DFT results

We ran r2SCAN+rVV10 with HSE06 band edges on an O dopant on a Cl site in Cd2AsCl2 (space group P21/c) (4e site, x = 0.42, y = 0.2, z = 0.92, in the growth limit that most favours the defect) and found that its formation energy with Fermi level in mid gap is 0.35 eV.
We ran r2SCAN with HSE06 band edges on a Si vacancy defect in δ-SrSiO3 (atomic position 2i: 0.38, 0.66, 0.71) (remark: further charges may be stable) and found that its zero phonon line (electron capture at charge -1) is 3.17 eV, its relaxation energy (electron capture at charge -1) is 1.67 eV, its mean phonon energy (electron capture at charge -1) is 81 meV, its classical barrier to nonradiative capture (electron capture at charge -1) is 0.33 eV, its emission peak if radiative (electron capture at charge -1) is 1.50 eV and its emission width at 300 K (electron capture at charge -1) is 0.90 eV.
When a (1 0 0) slab of LaRhO3 (space group Pnma) (terminated by 2 O, with La beneath) is calculated with DFT-r2SCAN, the surface energy is 1.51 J/m².
When an In vacancy defect in bixbyite In2O3 (space group Ia-3) (24d: 0.28, 0, 0.25) is calculated with r2SCAN with HSE06 band edges (remark: further charges may be stable), the transition level above valence band (0/-1) is 1.95 eV, the transition level below conduction band (0/-1) is 0.64 eV, the transition level above valence band (-1/-2) is 2.05 eV, the transition level below conduction band (-1/-2) is 0.55 eV, the transition level above valence band (-2/-3) is 2.07 eV and the transition level below conduction band (-2/-3) is 0.52 eV.
We ran DFT-r2SCAN on a (1 0 0) slab of Heusler ScPd2Sn (space group Fm-3m) (terminated by a half-occupied layer of Pd, with ScSn beneath) and found that its tensile surface stress averaged over directions is 1.6 N/m.
We ran DFT-r2SCAN on a (31-42) slab of β-Ba3Y(BO3)3 (terminated by Ba (out of Ba3B3O4), with O, a half-occupied layer of O, a half-occupied layer of O, Ba2B3O4 (out of Ba3B3O4) and O beneath) and found that its surface energy is 1.00 J/m².
We ran r2SCAN with HSE06 band edges on Ta on Bi's site in Bi7Ta3O18 (space group P1) (site 1a at 0.62 0.8 0.62) (remark: further charges may be stable) and found that its transition level above valence band (+2/0) is 3.04 eV and its transition level below conduction band (+2/0) is 0.62 eV.
When a N dopant on a P site in NaP (space group P212121) (Wyckoff position 4a (0.11, 0.56, 0.53)) is calculated with r2SCAN with HSE06 band edges, the emission width at 300 K (hole capture at charge -1) is 0.49 eV.
We ran r2SCAN with HSE06 band edges on Ru3Al2Si3 (space group P-1) and found that its p type limit above valence band is -0.28 eV and its n type limit below conduction band is 0.21 eV.
When a S dopant on an O site in BaTe2O6 (space group Cmcm) (4c position, (x, y, z) = (0, 0.73, 0.25), growth chemical potentials minimizing the defect's E_form) is calculated with r2SCAN with HSE06 band edges (remark: further charges may be stable), the formation energy with Fermi level at valence band top (charge +2) is 2.96 eV, the formation energy with Fermi level at valence band top (charge +1) is 3.89 eV and the formation energy with Fermi level at valence band top (charge 0) is 4.91 eV.
We ran r2SCAN with HSE06 band edges on a Si vacancy defect in X1-La2SiO5 (remark: further charges may be stable) and found that its unpaired electrons (charge +3) is 1, its unpaired electrons (charge +2) is 0.00, its unpaired electrons (charge 0) is 0.00, its unpaired electrons (charge -2) is 0.00, its unpaired electrons (charge -3) is 1 and its unpaired electrons (charge -4) is 0.00.
When a (0 0 1) slab of AlTi2O5 (space group Cmcm) (Ti-terminated, with O beneath) is calculated with DFT-r2SCAN, the tensile surface stress averaged over directions is 0.0 N/m.
We ran DFT-HSE06 on a Ge–N defect pair (Ge_{La}–N_{O}) in hexagonal La2O3 (space group P-3m1) (remark: the host may rearrange around N_O(+1)) and found that its binding energy (positive if they attract) (Ge_La(+1) + N_O(+1) → Ge_La–N_O(+2)) is 1.10 eV.
We ran r2SCAN with HSE06 band edges on Ga on the S site in Y3GaS6 (space group Cmc21) (lattice site 4a (0 0.46 0.77), growth environment most favourable for its incorporation) (remark: further charges may be stable) and found that its formation energy with Fermi level at valence band top (charge +3) is -0.92 eV, its formation energy with Fermi level at valence band top (charge +2) is 0.46 eV, its formation energy with Fermi level at valence band top (charge +1) is 2.00 eV, its formation energy with Fermi level at valence band top (charge 0) is 4.05 eV, its formation energy with Fermi level at valence band top (charge -1) is 6.23 eV and its formation energy with Fermi level at valence band top (charge -2) is 8.96 eV.
We ran PBE0 on a N–Zr defect pair (N_{O}–Zr_{Ga}) in β-Ga2O3 (space group C2/m) and found that its binding energy (positive if they attract) (N_O(+1) + Zr_Ga(+1) → N_O–Zr_Ga(+2)) is -0.61 eV, its binding energy (positive if they attract) (N_O(0) + Zr_Ga(+1) → N_O–Zr_Ga(+1)) is -0.39 eV and its binding energy (positive if they attract) (N_O(-1) + Zr_Ga(+1) → N_O–Zr_Ga(0)) is 0.40 eV.
When a (11-20) slab of Sr4HfO6 (space group R-3c) (terminated by 2 Sr, with 2 O beneath, from the bulk band edges) is calculated with DFT-r2SCAN, the electron affinity is -0.22 eV.